At the r2SCAN meta-GGA level, an O atom (bonded to 2 In, 1 Ga and 1 Zn; 3.24 Å from the defect) at interstitial H (charge +1; as a hydroxyl; nearest metals Zn at 2.6 Å, In at 2.6 Å, In at 2.6 Å, Zn at 3.0 Å and Ga at 3.0 Å) in a-In–Ga–Zn–O with cation ratio In:Ga:Zn = 2:1:1 (remark: not checked against measurements; a learned potential made the glass; without the cell's charged background, about 0.2 eV higher per unit of positive charge; with the core hole its sign may differ) shows an initial-state contribution to the O 1s binding energy shift from the average over O atoms in the defect-free film of 0.50 eV and an O 1s binding energy shift without final-state effects, relative to the same atom in the absence of the defect of 0.12 eV.
At the HSE06 hybrid DFT level, a vacancy of Se beside a vacancy of Se across the layer in free-standing monolayer SnSe (puckered) (remark: such values missed their lab check) shows a trap level E$_t$ − E$_v$ (0/-) of 1.13 eV, a trap depth E$_c$ − E$_t$ (0/-) of 0.47 eV and a defect level ε(0/-1) with respect to the vacuum level of -3.64 eV.